| crystal | method | remark | result |
|---|---|---|---|
| monoclinic Nb2O5(001)/cubic AlAs(110) heterojunction | r²SCAN+rVV10 with HSE06 band edges | - | VBM of Nb2O5 relative to AlAs -2.75 eV; CBM of Nb2O5 relative to AlAs -0.62 eV |
| F-43m BeTe(100) on P-4m2 InGaP2(001) [zincblende (100)], fit 4 | r²SCAN+rVV10 with dielectric-dependent hybrid r²SCAN band edges | not checked against measurements | VBM of BeTe relative to InGaP2 0.37 eV; CBM of BeTe relative to InGaP2 1.20 eV |
| rhombohedral TlErS2(0001)/cubic ZnSe(111)A heterojunction | r²SCAN+rVV10 with HSE06 band edges | 4f levels left out | VBM of TlErS2 relative to ZnSe 1.20 eV; CBM of TlErS2 relative to ZnSe 0.67 eV |
| Fm-3m CaF2(110) on Pnma Ca3AsN(100) | r²SCAN+rVV10 with HSE06 band edges | - | VBM of CaF2 relative to Ca3AsN -6.42 eV; CBM of CaF2 relative to Ca3AsN 1.44 eV |
| rock-salt KI(100)/tetragonal CuAlS2(103) heterojunction | r²SCAN+rVV10 with HSE06 band edges | - | VBM of KI relative to CuAlS2 -1.15 eV; CBM of KI relative to CuAlS2 0.43 eV |
| tetragonal AlInP2(100) [zincblende (110)]/tetragonal CdSnP2(110) heterojunction | r²SCAN+rVV10 with dielectric-dependent hybrid r²SCAN band edges | not checked against measurements | VBM of AlInP2 relative to CdSnP2 -0.41 eV; CBM of AlInP2 relative to CdSnP2 0.68 eV |
| rhombohedral InBO3(10-11)/HfO2(010) [Pbca] heterojunction | r²SCAN+rVV10 with HSE06 band edges | - | VBM of InBO3 relative to HfO2 0.03 eV; CBM of InBO3 relative to HfO2 -1.22 eV |
| Fd-3m Lu2Ti2O7(100) on P42/nmc HfO2(001) | r²SCAN+rVV10 with HSE06 band edges | - | VBM of Lu2Ti2O7 relative to HfO2 -0.42 eV; CBM of Lu2Ti2O7 relative to HfO2 -2.46 eV |
| monoclinic HfSe3(001)/tetragonal Ga2AsP(001) [zincblende (100)] heterojunction | r²SCAN+rVV10 with HSE06 band edges | - | VBM of HfSe3 relative to Ga2AsP -0.40 eV; CBM of HfSe3 relative to Ga2AsP -1.33 eV |
| cubic C(111)/trigonal B2O3(01-11) heterojunction | r²SCAN+rVV10 with HSE06 band edges | - | VBM of C relative to B2O3 1.62 eV; CBM of C relative to B2O3 -1.59 eV |
| Pnma YF3(010) on P-4m2 Ga2AsP(112) [zincblende (110)] | r²SCAN+rVV10 with HSE06 band edges | - | VBM of YF3 relative to Ga2AsP -5.69 eV; CBM of YF3 relative to Ga2AsP 2.86 eV |
| tetragonal InGaP2(001) [zincblende (100)]/cubic MnSe(100) heterojunction | r²SCAN+rVV10 with HSE06 band edges | - | VBM of InGaP2 relative to MnSe 0.19 eV; CBM of InGaP2 relative to MnSe -0.22 eV |
| rocksaline MgMoN2(0001)/orthorhombic LiB3O5(100) heterojunction | r²SCAN+rVV10 with HSE06 band edges | - | VBM of MgMoN2 relative to LiB3O5 6.03 eV; CBM of MgMoN2 relative to LiB3O5 -1.11 eV |
| F-43m AlAs(110) on P42/mnm Bi2MgO6(110) | r²SCAN+rVV10 with HSE06 band edges | - | VBM of AlAs relative to Bi2MgO6 1.56 eV; CBM of AlAs relative to Bi2MgO6 2.48 eV |
| half-Heusler TaRuSb(110)/chalcopyrite ZnSnSb2(110) heterojunction | r²SCAN+rVV10 with HSE06 band edges | - | VBM of TaRuSb relative to ZnSnSb2 -0.24 eV; CBM of TaRuSb relative to ZnSnSb2 0.65 eV |
| P42/nmc Zn3P2(100) on Pnma CaTiO3(001) | r²SCAN+rVV10 with HSE06 band edges | - | VBM of Zn3P2 relative to CaTiO3 3.19 eV; CBM of Zn3P2 relative to CaTiO3 0.44 eV |
| Pnma Ca2Si(100) on R-3m B(10-11) | r²SCAN+rVV10 with HSE06 band edges | - | VBM of Ca2Si relative to B 0.62 eV; CBM of Ca2Si relative to B -0.75 eV |
| P21/c La2SiO5(10-1) on Pmn21 Ag3AsS4(010) | r²SCAN+rVV10 with HSE06 band edges | - | VBM of La2SiO5 relative to Ag3AsS4 -1.26 eV; CBM of La2SiO5 relative to Ag3AsS4 3.39 eV |
| anti-Ruddlesden–Popper Ca4Bi2O(001)/tetragonal LuVO4(110) heterojunction | r²SCAN+rVV10 with HSE06 band edges | - | VBM of Ca4Bi2O relative to LuVO4 4.59 eV; CBM of Ca4Bi2O relative to LuVO4 1.10 eV |
| rhombohedral ZnCO3(10-14)/rhombohedral ScBO3(10-14) heterojunction | r²SCAN+rVV10 with HSE06 band edges | - | VBM of ZnCO3 relative to ScBO3 0.57 eV; CBM of ZnCO3 relative to ScBO3 0.09 eV |
| c-BN(110)/orthorhombic MgSiN2(010) heterojunction | r²SCAN+rVV10 with HSE06 band edges | - | VBM of BN relative to MgSiN2 0.00 eV; CBM of BN relative to MgSiN2 0.20 eV |
| P31c Si3N4(10-10) on Cmme Pb2OClF(010) | r²SCAN+rVV10 with HSE06 band edges | - | VBM of Si3N4 relative to Pb2OClF 0.11 eV; CBM of Si3N4 relative to Pb2OClF 2.92 eV |
| ferroelectric orthorhombic ZrO2(210)/rhombohedral CaCO3(10-11) heterojunction | r²SCAN+rVV10 with HSE06 band edges | - | VBM of ZrO2 relative to CaCO3 0.06 eV; CBM of ZrO2 relative to CaCO3 -1.57 eV |
| monoclinic As2S3(010)/cubic BaO(100) heterojunction | r²SCAN+rVV10 with HSE06 band edges | - | VBM of As2S3 relative to BaO -0.37 eV; CBM of As2S3 relative to BaO -0.89 eV |
| Immm K2PtS2(011) on F-43m LuNiSb(110) | r²SCAN+rVV10 with HSE06 band edges | - | VBM of K2PtS2 relative to LuNiSb -1.88 eV; CBM of K2PtS2 relative to LuNiSb 0.18 eV |
| orthorhombic Ag2SO4(001)/hexagonal InN(10-10) heterojunction | r²SCAN+rVV10 with HSE06 band edges | - | VBM of Ag2SO4 relative to InN -0.13 eV; CBM of Ag2SO4 relative to InN 2.35 eV |
| Fddd Sc2Te3(001) on Pm-3m RbGeI3(110) | r²SCAN+rVV10 with HSE06 band edges | - | VBM of Sc2Te3 relative to RbGeI3 0.80 eV; CBM of Sc2Te3 relative to RbGeI3 0.77 eV |
| P4/nmm BiOF(001) on F-43m TiCoSb(100) | r²SCAN+rVV10 with HSE06 band edges | - | VBM of BiOF relative to TiCoSb -2.94 eV |
| I4/mcm SrS2(001) on I4/mmm Sr2TiO4(001) | r²SCAN+rVV10 with HSE06 band edges | - | VBM of SrS2 relative to Sr2TiO4 -0.29 eV; CBM of SrS2 relative to Sr2TiO4 -1.45 eV |
| trigonal TiS2(0001)/cubic CsH(111) heterojunction | r²SCAN+rVV10 with HSE06 band edges | - | VBM of TiS2 relative to CsH -0.02 eV; CBM of TiS2 relative to CsH -2.63 eV |
| F-43m CdSe(110) on Fm-3m K2S(110) | r²SCAN+rVV10 with HSE06 band edges | - | VBM of CdSe relative to K2S 0.50 eV; CBM of CdSe relative to K2S -1.47 eV |
| Ibam SiS2(100) on R-3m AgScO2(0001) | r²SCAN+rVV10 with HSE06 band edges | - | VBM of SiS2 relative to AgScO2 -2.63 eV; CBM of SiS2 relative to AgScO2 -2.28 eV |